[BLYP] Y2RhPt5 (space group Pbam), neutral Pt-on-Y antisite, 32-atom cell: average DOS within approximately ±0.4 eV of the Fermi level = 0.841 states/eV per atom
[r²SCAN+SOC] B2 VTc, (1 1 0) surface, thickness t = 10.6 Å: surface energy σ = 3.22 J/m2
[r2SCAN] MgY2Ag5 (space group I4/mmm), neutral Ag vacancy (next to 8 Ag, 4 Mg and 2 Y), 32-atom cell: average outward breathing displacement of the defect's nearest neighbours = -0.047 Å, maximum host-atom displacement = 0.078 Å
[SG4] orthorhombic Au2Zn3 (space group Fdd2), (1 0 0) surface, thickness t = 4.6 Å: workfunction = 4.50 eV